DFT results

When Hg2Ge2P3Sb [C2] is calculated with r2SCAN meta-GGA (remark: doubtful), the average of the 4 shortest interatomic distances from the Hg site is 2.621 Å.

We ran HSE06 hybrid DFT on monoclinic Mg2ZnHg3Se3Te3 [Cm] and found that its average of the 4 shortest interatomic distances from the Hg site is 2.754 Å.

We ran r2SCAN meta-GGA on MgHg3SeTe2S [Pm] and found that its average of the 4 shortest interatomic distances from the Hg site is 2.734 Å.

We ran r2SCAN meta-GGA on HgZn2SSe2 [Cm] and found that its average of the 4 shortest interatomic distances from the Hg site is 2.636 Å.

We ran r2SCAN meta-GGA on monoclinic MgHg3S2Te2 [Pm] and found that its average of the 4 shortest interatomic distances from the Hg site is 2.699 Å.

When monoclinic AgHgInSe3 [Cm] is calculated with r2SCAN meta-GGA, the average of the 4 shortest interatomic distances from the Hg site is 2.684 Å.

We ran r2SCAN meta-GGA on orthorhombic Hg4SiGe3 [Pmm2] (remark: doubtful: two programs disagree under PBEsol) and found that its average of the 4 shortest interatomic distances from the Hg site is 2.836 Å.

When Ca4Pd4ZnHg [C2/m] is calculated with r2SCAN meta-GGA, the average of the 4 shortest interatomic distances from the Hg site is 2.777 Å.

When monoclinic Ag2HgSiSTe3 [Cm] is calculated with r2SCAN meta-GGA, the average of the 4 shortest interatomic distances from the Hg site is 2.959 Å.

When monoclinic Hg2Zn2Se3Te [C2] is calculated with DFT (PBEsol), the average of the 4 shortest interatomic distances from the Hg site is 2.694 Å.

We ran HSE06 hybrid DFT on monoclinic HgZn3Se2Te2 [Cm] and found that its average of the 4 shortest interatomic distances from the Hg site is 2.712 Å.